Simulation summary

When the complex formed by a substitutional germanium atom and an interstitial carbon atom in diamond cubic elemental silicon (charge -1, spin 1/2, about Cs symmetry, nucleus: Si with 1 C at 1.80 Å, 2 Si at 2.32 Å and 1 Ge at 2.47 Å, 3.02 Å from the atom with the most spin) is calculated with hybrid DFT (HSE06), the integrated spin magnetization in the atom's Voronoi volume is 0.016 electrons, the s-projected spin magnetization within the atom's PAW sphere is 0.007 electrons, the spin-up minus spin-down p occupation in the atom's PAW sphere is 0.004 electrons and the atomic d spin population ρd (PAW sphere) is 0.001 electrons.
When interstitial Au in monoclinic HfO2 [P21/c] (charge 0, spin 1/2, about C1 symmetry, nucleus: Hf with 7 O at 2.03 to 2.29 Å, 4.39 Å from the atom with the most spin) is calculated with PBEsol on HSE06 geometries (remark: this charge is never the stable one), the integrated spin magnetization in the atom's Voronoi volume is 0.015 electrons.
We ran r²SCAN on HSE06 geometries on a native phosphorus interstitial in zincblende indium monophosphide [F4̄3m] (charge 0, spin 1/2, about Cs symmetry, nucleus: P with 4 In at 2.52 to 2.56 Å, 4.16 Å from the atom with the most spin, mean of 2 alike) and found that its integrated spin magnetization in the atom's Voronoi volume is 0.012 electrons.
We ran PBEsol on HSE06 geometries on Si on C's site next to a vacancy of C in 4H-SiC [P63mc] (4H polytype, charge -1, spin 1/2, on the quasi-cubic site of C and the quasi-cubic site of C, about C1 symmetry, nucleus: Si with 4 C at 1.87 to 1.89 Å, 3.17 Å from the atom with the most spin) and found that its integrated spin magnetization in the atom's Voronoi volume is 0.006 electrons.
We ran PBEsol on HSE06 geometries on aluminum-site lanthanum in sapphire (aluminum(III) oxide) (charge +1, spin 1/2, about C1 symmetry, nucleus: La with 10 O at 2.14 to 3.05 Å, part of the defect, 4.12 Å from the atom with the most spin) and found that its integrated spin magnetization in the atom's Voronoi volume is 0.041 electrons.
When the complex formed by silicon-site boron and a silicon monovacancy in zincblende SiGe (an ordered alloy, charge -1, spin 1, about Cs symmetry, nucleus: Ge with 3 Si at 2.42 Å, with the most spin) is calculated with r²SCAN on HSE06 geometries, the integrated spin magnetization in the atom's Voronoi volume is 0.311 electrons.
When the complex formed by antisite gallium on the zinc sublattice and oxygen-site nitrogen in indium gallium zinc oxide (InGaZnO₄) [P2/m] (Ga and Zn ordered in rows, charge +1, spin 1/2, on the O site with 2 Ga and 2 Zn at a mean 2.03 Å, about Cs symmetry, nucleus: O with 2 Ga at 1.89 to 2.17 Å and 2 Zn at 1.96 to 1.99 Å, 2.79 Å from the atom with the most spin, mean of 2 alike) is calculated with r²SCAN on HSE06 geometries, the integrated spin magnetization in the atom's Voronoi volume is 0.033 electrons.
When the complex formed by silicon-site carbon and an oxygen monovacancy in low quartz (silicon(IV) oxide) (charge -1, spin 1/2, about C1 symmetry, nucleus: C with 2 O at 1.35 to 1.38 Å and 1 Si at 1.87 Å, part of the defect and with the most spin) is calculated with r²SCAN on HSE06 geometries, the integrated spin magnetization in the atom's Voronoi volume is 0.693 electrons.
When the complex formed by silicon-site phosphorus and an interstitial hydrogen atom in beta-trisilicon tetranitride [P6₃/m] (charge +1, spin 1/2, about C1 symmetry, nucleus: Si with 4 N at 1.73 to 1.74 Å, 2.66 Å from the atom with the most spin) is calculated with PBEsol on HSE06 geometries (remark: this charge is never the stable one), the integrated spin magnetization in the atom's Voronoi volume is 0.000 electrons.
We ran r²SCAN on HSE06 geometries on a vacancy of O next to a vacancy of O in HfSiO4 [I41/amd] (charge -3, spin 1/2, about C1 symmetry, nucleus: O with 1 Si at 1.71 Å and 2 Hf at 2.08 to 2.17 Å, 3.76 Å from the atom with the most spin) and found that its integrated spin magnetization in the atom's Voronoi volume is 0.021 electrons.
When oxygen-site nitrogen in rutile tin(IV) oxide [P4₂/mnm] (charge +2, spin 1/2, about C1 symmetry, nucleus: Sn with 6 O at 2.01 to 2.20 Å, 2.93 Å from the atom with the most spin) is calculated with r²SCAN on HSE06 geometries (remark: this charge is never the stable one), the integrated spin magnetization in the atom's Voronoi volume is 0.011 electrons.
We ran r²SCAN on HSE06 geometries on a vacancy of N next to interstitial H in Si2N2O [Cmc21] (charge -1, spin 1/2, about C1 symmetry, nucleus: Si with 1 O at 1.65 Å, 2 N at 1.75 to 1.77 Å and 1 Si at 2.52 Å, 3.11 Å from the atom with the most spin) (remark: this charge is never the stable one) and found that its integrated spin magnetization in the atom's Voronoi volume is 0.147 electrons.
When oxygen-site fluorine in hexagonal lanthanum sesquioxide (charge 0, spin 1/2, on the O site with 6 La at a mean 2.73 Å, about C3v symmetry, nucleus: La with 7 O at 2.35 to 2.73 Å, 3.88 Å from the atom with the most spin, mean of 3 alike) is calculated with hybrid DFT (HSE06) (remark: this charge is never the stable one; the defect's images may have set the spin's place), the integrated spin magnetization in the atom's Voronoi volume is 0.001 electrons.
We ran r²SCAN on HSE06 geometries on an oxygen monovacancy in cubic yttrium sesquioxide (charge -1, spin 1/2, about C1 symmetry, nucleus: Y with 6 O at 2.25 to 2.34 Å, 3.85 Å from the atom with the most spin) and found that its integrated spin magnetization in the atom's Voronoi volume is 0.076 electrons.
When a divacancy (V2) in diamond-cubic germanium [Fd3̄m] (at the measured lattice, charge -1, spin 1/2, about Cs symmetry, nucleus: Ge with 4 Ge at 2.45 to 2.50 Å, 2.5 Å from the atom with the most spin, mean of 2 alike, the higher in isotropic coupling's size of 2 such) is calculated with r²SCAN on HSE06 geometries (remark: this charge is never the stable one; may be spin-contaminated), the integrated spin magnetization in the atom's Voronoi volume is 0.050 electrons.